Q: What does r2SCAN ΔSCF give for C on Al's site next to Zr on Al's site in alpha-Al2O3 [R-3c] (charge +2, atom: C with 3 O at 1.30 Å, part of the defect) (remark: such values missed their lab check; less sure, as charge may have moved towards the hole)?
A: The C 1s core-level shift with respect to C_Al in the +1 charge state is 0.31 eV and the final-state contribution to the C 1s core-level shift relative to C on the Al site in charge state +1 is 0.05 eV.

Task: estimate the HSE06 ΔSCF on r2SCAN+rVV10 geometries result for a C atom (bonded to 3 H and Si, and to Hf of the surface) of intact adsorbed SiMe3(NHSiMe3) on bare m-HfO2(001) surface (coverage 0.95 per nm²) (remark: not checked against measurements; the surface is metastable, as it has a lower form; at best metastable, as a reacted form is lower; a bond of the surface opens).
Answer: core-level C 1s binding-energy shift (relative to C bonded to 3 H and Si in gaseous SiMe3(NHSiMe3)) 1.00 eV

Q: What does HSE06 ΔSCF on r2SCAN+rVV10 geometries give for a C atom (in a molecule with no bond to the surface; bonded to 2 H, N and C) of intact adsorbed (3-aminopropyl)triethoxysilane on TMS-functionalized α-cristobalite SiO2(101) with 2.4 O-TMS and 2.4 OH per nm² (coverage 0.61 per nm²) (remark: not checked against measurements; one of several forms of this termination)?
A: The core-level C 1s binding-energy shift (relative to C bonded to 2 H, N and C in gaseous APTES) is -0.50 eV.